First-principles data

monoclinic SnSSe (space group Cm, monoclinic) / PBE+D3(BJ) / electron effective mass m* 0.40 m_e
monoclinic Bi4AsO4I (space group C2/m, monoclinic), +0.75% uniaxial strain along [001] / SevenNet-0 (machine-learned potential) / volume 21 Å3/atom
monoclinic Cu2GaAlO4 (space group P2/m, monoclinic), at 7.5 GPa / DFT (PBE) (remark: doubtful) / hole effective mass mh* harmonically averaged over directions 1.043 m_e
Pb2SnTiO6 (space group P4mm) / LAK / electron effective mass m* 0.54 m_e
orthorhombic In3As2Sb (space group Imm2, orthorhombic) / DFT (PBE) (remark: doubtful) / ΘD (elastic) 216.0 K
Li2TaNbO6 (space group R3), at 6 GPa / DFT (PBE) / calculated bandgap 4.1 eV
orthorhombic HgZnPI (space group Pmm2, orthorhombic) / DFT (PBEsol) / hole effective mass mh* harmonically averaged over directions 0.376 m_e
trigonal InGa2ScN4 (space group P3m1, trigonal), -0.5% uniaxial strain along [0001] / DFT (r2SCAN) / calculated lowest direct bandgap 1.544 eV
hexagonal copper(II) sulphide (space group P63mc, hexagonal) / PET-OMAD-S (machine-learned potential) / C44 15.17 GPa
trigonal Ge5Si (space group P3m1, trigonal), +2.25% biaxial strain in the (11-20) plane / DFT (PBE) / volume 24 Å3/atom
Sn2BiPCl2, freestanding sheet / r2SCAN+SOC (remark: doubtful) / ionization potential 4.6 eV
cubic CsLiTa2O6 (space group Fm-3m, cubic) / DFT (PBEsol) (remark: doubtful) / hole effective mass mh* harmonically averaged over directions 1.487 m_e
monoclinic In6Se5S (space group Cm, monoclinic) / HSE06@PBE / calculated bandgap 1.1 eV
trigonal V3Fe8Al (space group P3m1, trigonal) / DFT (PBE) / heat of formation -0.1 eV/atom
hexagonal MgY2Te4 (space group P-6m2, hexagonal), +2% biaxial strain in the (0001) plane / DFT (PBE) / hole effective mass mh* harmonically averaged over directions 0.777 m_e / energy difference ΔE with respect to the unstrained lattice 5.545 meV/atom / average in-plane stress (tensile positive) 1.062 GPa
trigonal CaZn5O6 (space group P3m1, trigonal) / MACE-MPA-0 (machine-learned potential) / heat of formation -1.8 eV/atom
tetragonal LiSbHf2O6 (space group I-42m, tetragonal), at 4 GPa / DFT (PBEsol) / lattice parameter a 5.512 Å / c-axis lattice parameter 8.109 Å / crystal density 7.842 g cm⁻³ / average distance from each atom to its closest neighbor 2.116 Å / shortest Li nearest-neighbour distance 2.537 Å / largest Li–ligand distance in the first coordination shell 2.756 Å
monoclinic In2GaAlSb4 (space group Cm, monoclinic), +4.5% biaxial strain in the (001) plane, other dimensions held / DFT (PBE) / energy difference ΔE with respect to the unstrained lattice 35.99 meV/atom / average in-plane stress (tensile positive) 3.516 GPa
cubic potassium tin triiodide / PET-MAD-S 1.6 (machine-learned potential) (remark: without LO-TO splitting) / highest optical phonon frequency at Γ 63 cm^-1
monoclinic GaAl2BN4 (space group Cm, monoclinic) / PET-MAD-S 1.6+D3(BJ) (machine-learned potential) / volume 9 Å3/atom
tetragonal Sr2HfSnO6 (space group P4/mbm, tetragonal) / DFT (r2SCAN) / crystal density 7.017 g cm⁻³ / average distance from each atom to its closest neighbor 2.167 Å / lattice parameter a 5.723 Å / c-axis lattice parameter 8.215 Å
tetragonal sodium lanthanum titanate (space group I-42m, tetragonal) / RPBE (remark: doubtful) / electron effective mass m* 0.75 m_e
hexagonal HfMoN2 (space group P-6m2, hexagonal) / PET-OMAD-S (machine-learned potential) (remark: without LO-TO splitting) / highest optical phonon frequency at Γ 565 cm^-1
trigonal WHfSSe3 (space group P3m1, trigonal) / r2SCAN+D3(BJ) / crystal density 7.979 g cm⁻³ / average distance from each atom to its closest neighbor 2.558 Å / lattice parameter a 3.441 Å / c-axis lattice parameter 12.81 Å / average Hf-site bond length (6 nearest neighbors) 2.577 Å
cubic CsKMnF6 (space group F-43m, cubic), on the lattice of CsRbMnF6 / PBEsol+U / largest single-site spin moment (m_max) 2.526 μ_B
tetragonal Ba2TiSnO6 (space group P4/mmm, tetragonal) / MACE-MPA-0 (machine-learned potential) / volume 14 Å3/atom
monoclinic Na6LiAgS4 (space group C2/m, monoclinic) / PET-OMat-S (machine-learned potential) / heat of formation -1.0 eV/atom
tetragonal Al2GaAs3 (space group I-4m2, tetragonal), +2% biaxial strain in the (110) plane / HSE06@PBE / calculated bandgap 1.8 eV
InGaSbAs (space group R3m) / MACE-MPA-0 (machine-learned potential) / volume 30 Å3/atom
orthorhombic HPbOCl (space group Pnma, orthorhombic) / DFT-LDA / electron effective mass m* 0.83 m_e
hexagonal LaIn2Bi2As (space group P-6m2, hexagonal), at 1 GPa / PET-OMat-S (machine-learned potential) / volume 39 Å3/atom
Al2Te3 (space group Cc) / AM05 / calculated lowest direct bandgap 1.475 eV; vs experiment: Al2Te3 (wurtzite, P63mc): optical gap 2.2 eV (300 K)